DFT results

AgTe2Zn [I-42d, tetragonal], (110)-oriented surface, d_slab = 4.4 Å | PET-OMat-S (machine-learned potential) | surface energy: 0.20 J/m²
Co7NiCu4 [P3m1] | MACE-MPA-0 (machine-learned potential) | shear modulus (Hill average): 70.76 GPa | Young's modulus (Hill average): 186.2 GPa | elastic constant C11: 282.4 GPa | elastic constant C12: 143.2 GPa | elastic constant C13: 86.74 GPa | elastic constant C33: 316.3 GPa
Zr2Ta2MoC5 [Cm] | DFT (r2SCAN) | lattice constant a: 5.558 Å | lattice constant b: 3.210 Å | lattice constant c: 13.19 Å
Ba2MgO3 [C2/c, monoclinic], (001)-oriented surface, d_slab = 12.5 Å | HISS | computed band gap: 4.38 eV